Computed values

Crystal; System; Method; Remark; C_Q (e²qQ/h) of ¹⁷O [MHz]
InGaZnO4 (amorphous, low density, 4.75 g/cm³); "O atom (bonded to 2 In and 1 Zn; 3.27 Å from the defect) at interstitial H (charge -1; as H on metal; nearest metals In at 1.7 Å, In at 3.0 Å, Ga at 3.2 Å, In at 3.3 Å and Zn at 3.6 Å)"; LAK on r²SCAN geometries; "such values missed their lab check; a learned potential made the glass; usually not the lowest form at this charge"; 5.39